According to r²SCAN, CaO (space group Fm-3m) (in shear on (110) along [1-10], other stresses relaxed) (remark: not checked against measurements; approximate; only a few wavevectors were tested) has a Cauchy stress at the first lattice instability (soft-phonon type) of 8.91 GPa and an engineering shear strain γ at first instability of 12.2 %.
According to r²SCAN, Ru (space group Fm-3m) (in tension along [221], other stresses relaxed) (remark: not checked against measurements; approximate; only a few wavevectors were tested) has a Cauchy stress at the first lattice instability (soft-phonon type) of 20.9 GPa and a tensile engineering strain at first instability of 4.4 %.
According to r²SCAN, titanium disilicide (space group No. 70) (C54 structure, axes b < a < c, uniaxial compression along [100], other stresses relaxed) (remark: not checked against measurements; approximate; only a few wavevectors were tested) has a Cauchy stress at the first lattice instability (soft-phonon type) of 62.3 GPa and an engineering compression strain at which the crystal first becomes unstable of 11.9 %.
At the r²SCAN level, scandium trialuminide (space group No. 221) (L1_2 structure, uniaxial tension along [211], all other stress components relaxed) (remark: not checked against measurements; approximate; only a few wavevectors were tested) shows a Cauchy stress at the first lattice instability (soft-phonon type) of 13.9 GPa and a tensile engineering strain at first instability of 15.3 %.
According to r²SCAN, MgAl2O4 (space group Fd-3m) (spinel structure, in tension along [100], other stresses relaxed) (remark: not checked against measurements; approximate; only a few wavevectors were tested) has a Cauchy stress at the first lattice instability (soft-phonon type) of 23.5 GPa and a tensile engineering strain at first instability of 15.1 %.